With hybrid DFT (HSE06), we obtain for Co2NiPd [P21/m] (on the lattice of Co2NiCu) (remark: doubtful: the cell isn't fully relaxed) a calculated band gap of 0.00 eV. Measurements on ZnSe0.5Te0.5 (alloy, F-43m) find a band gap of 2.12 eV. With MVS, we obtain for Zn₂TeSe [P4̄m2] a calculated band gap of 2.51 eV. Calculations on In4Sb3Se [Pmm2] with DFT (PBEsol) yield a calculated band gap of 0.00 eV. With DFT (LDA), we obtain for Ti₂Co₂Cu₂GaAl [P4̄m2] a calculated band gap of 0.00 eV.